PET-OMat-S (machine-learned potential) gives the gold germanide Au₇Ge (Fm-3m, no. 225) a K_0 of 107 GPa. r2SCAN gives RaMgAsH (P3m1, no. 156) a K_0 of 41 GPa. MACE-MPA-0 (machine-learned potential) predicts that CoPtCuAl6 (P4mm) has a K_0 of 121 GPa. PET-OMAD-S (machine-learned potential) gives Ti₂InGa intermetallic (P4/mmm, no. 123) a K_0 of 109 GPa. SevenNet-0 (machine-learned potential) predicts that Nb₃MoAl₄ intermetallic (P-1, no. 2) has a K_0 of 116 GPa. r2SCAN+D3(BJ) gives InOBr (Pmmn) (on the lattice of TlOBr) a K_0 of 19 GPa. MACE-MPA-0 (machine-learned potential) gives TiVB6 (Cm) a K_0 of 275 GPa. optB88-vdW predicts that the magnesium zinc mercury telluride MgZnHg₂Te₄ (I-42m, no. 121) has a K_0 of 43 GPa. rVV10 gives C₁₈H₁₀Se₂ (P2₁/c, no. 14) a K_0 of 15 GPa. HSE06 gives the molybdenum copper oxide MoCuO₄ (Cmmm, no. 65) a K_0 of 91 GPa. Experimentally, MoCuO4 (α, P-1) has a bulk modulus of 67 GPa (powder, second-order Birch-Murnaghan fit, B0' fixed at 4, high-pressure XRD). r2SCAN gives SC16 aluminum arsenide a K_0 of 74 GPa. As measured, AlAs (zincblende, F-43m) has a bulk modulus of 77 GPa. MACE-MPA-0 (machine-learned potential) gives Mg5Pt6Al (Immm) a K_0 of 130 GPa. PET-OMat-S (machine-learned potential) predicts that MoFe₂Ni₅ intermetallic (I4/mmm, no. 139) has a K_0 of 187 GPa. rVV10 predicts that C₆H₄INO (P2₁, no. 4) has a K_0 of 13 GPa. SevenNet-l3i5 (machine-learned potential) predicts that the rubidium lithium lanthanum chloride RbLi₂LaCl₆ (R-3, no. 148) has a K_0 of 13 GPa. PBEsol gives the yttrium silver telluride YAgTe₂ (C2/m, no. 12) a K_0 of 38 GPa.